| Compound | Space group | Case | Theory | Remark | Formation enthalpy [eV] |
|---|---|---|---|---|---|
| ordered InAs$_{0.75}$Sb$_{0.25}$ | Cm, No. 8 | neutral H interstitial defect, 32-atom cell, from the pure elements | r2SCAN | doubtful | 1.41 |
| GaAl$_2$PAs$_2$ | P3m1, No. 156 | neutral antisite Al on the P sublattice, 24-atom cell, from the pure elements | PBEsol | - | 3.45 |
| h-MgO | - | neutral Mg self-interstitial, 32-atom cell, O-rich | PBE | - | 11.42 |
| Li5CuO2S | P4/mmm | neutral S-on-Cu antisite, 36-atom cell, from the pure elements | RPBE+D3 | doubtful: it includes the strain energy of another functional's geometry | 1.37 |
| hcp Ag | - | neutral Ag self-interstitial, 36-atom cell, from the pure elements | LDA | doubtful: it includes the strain energy of another functional's geometry | 3.49 |
| Y$_3$Au$_2$ | P4/mbm, No. 127 | neutral Y vacancy (14-fold site), 30-atom cell, Au-rich | PBEsol | - | 0.44 |
| PtTe2 | P-3m1 | neutral O interstitial, 27-atom cell, Te-rich | PBE | doubtful: it includes the strain energy of another functional's geometry | 0.36 |
| HfSe2 | - | neutral Hf vacancy in a sheet, 36-atom cell, Hf-rich | LDA | doubtful: it includes the strain energy of another functional's geometry | 7.19 |
| MoAlB MAB phase | - | neutral Mo vacancy, 30-atom cell, from the pure elements | PBEsol | - | 2.88 |
| TiSiC$_2$ | R3m, No. 160 | neutral C vacancy (next to 3 Si and 1 Ti), 64-atom cell, from the pure elements | PET-MAD-S 1.6 (machine-learned potential) | - | 1.64 |
| α-NaAlO$_2$ | R$\bar{3}$m, No. 166 | neutral Na vacancy, under +1.2% of biaxial strain in the (0001) plane (on the ordered crystal's own axes), 28-atom cell, from the pure elements | PBE+rVV10L | doubtful: it includes the strain energy of another functional's geometry | 3.59 |
| Cs2SnI6 | Fm-3m | neutral Sn vacancy, 36-atom cell, from the pure elements | r2SCAN+D3(BJ) | doubtful: it includes the strain energy of another functional's geometry | 5.48 |
| B20 NiSi | P2$_1$3, No. 198 | neutral Ni vacancy, 32-atom cell, Si-rich | r2SCAN | - | 0.30 |
| GeSi$_{11}$ | P3m1, No. 156 | neutral Ge vacancy, 48-atom cell, Si-rich | PBE | doubtful: the reference from which the result counts may be unsound | 3.46 |
| Sc$_2$InAl$_3$N$_6$ | Amm2, No. 38 | neutral Sc vacancy (site 1 of 2), 24-atom cell, from the pure elements | PBE | - | 8.46 |
| NbWSe$_4$ | P$\bar{6}$m2, No. 187 | neutral Se vacancy (next to 3 W), 24-atom cell, from the pure elements | rev-vdW-DF2 | doubtful: it includes the strain energy of another functional's geometry | 3.71 |
| ordered In$_{0.8}$Al$_{0.2}$As$_{0.4}$Sb$_{0.6}$ | Cm, No. 8 | neutral Al self-interstitial, 30-atom cell, from the pure elements | SevenNet-0 (machine-learned potential) | - | 1.37 |
| ordered LiGaSi$_{0.5}$Ge$_{0.5}$ | P$\bar{4}$m2, No. 115 | neutral antisite Ge on the Ga sublattice, 24-atom cell, from the pure elements | MACE-MPA-0 (machine-learned potential) | - | 0.46 |
| HgSnCO | R3m, No. 160 | neutral Hg vacancy, 64-atom cell, from the pure elements | r2SCAN | - | 2.29 |
| cubic La$_2$O$_3$ | - | neutral La vacancy (site 2 of 2), 40-atom cell, La-rich | PET-OMat-S (machine-learned potential) | - | 12.49 |
| Pb$_7$S$_6$Se | C2/m, No. 12 | neutral S vacancy (site 2 of 3), 28-atom cell, from the pure elements | PET-OMAD-S (machine-learned potential) | - | 2.16 |
| PbCd2SeTe2 | Cm | neutral Te vacancy (site 4 of 4), 36-atom cell, from the pure elements | LDA | - | 1.87 |
| AlSb | Cmc2$_1$, No. 36 | neutral Sb self-interstitial, under +0.5% of biaxial strain in the (11-20) plane, 32-atom cell, Al-rich | LDA | doubtful: it includes the strain energy of another functional's geometry | 2.84 |
| 4H-SiC | - | neutral C self-interstitial, 72-atom cell, Si-rich | PBEsol | doubtful | 7.17 |